DFT results

Within r²SCAN, Li3NbS2Se2 [Cmm2] (-0.8% biaxial strain in the (100) plane) is found to have a volume of 28.7 Å³/atom.

Zn4Au4Sr5BaAs8 [C2/m, monoclinic] was studied in GGA-PBEsol, where its volume equals 23.7 Å³/atom.

MoV2Ge2 [P4/mbm, tetragonal] was studied in GGA-PBEsol, where its volume equals 14.1 Å³/atom.

CrMg3O6 [R3, rhombohedral] was studied in MACE-MPA-0 (machine-learned potential), where its volume equals 10.4 Å³/atom.

Within rVV10, Au2ClF3 [C2, monoclinic] is found to have a volume of 17.8 Å³/atom.

Within GGA-PBEsol, Co4P4Se3S [R3, rhombohedral] (+2% equibiaxial strain in (11-20)) is found to have a volume of 14.2 Å³/atom.

Within r²SCAN, GaNiNb6 [Pm-3, cubic] is found to have a volume of 16.7 Å³/atom.

PtNb2Hf3 [Cmmm, orthorhombic] was studied in SevenNet-l3i5 (machine-learned potential), where its volume equals 19.5 Å³/atom.

Rb2SnCl4 [C2/m] was studied in HSE (remark: doubtful: it relaxed to a cell whose proportions differ from the given one's by over 8%), where its volume equals 33.6 Å³/atom.

Within SevenNet-l3i5 (machine-learned potential), SnB2VO6 [R-3, rhombohedral] (under uniaxial strain of -2.4% in the [0001] direction) is found to have a volume of 10.9 Å³/atom.

Within HSE, WV4C4N [R-3m, rhombohedral] is found to have a volume of 9.0 Å³/atom.

Al3Ag3Ti2 [Pmmm, orthorhombic] was studied in r²SCAN, where its volume equals 16.4 Å³/atom.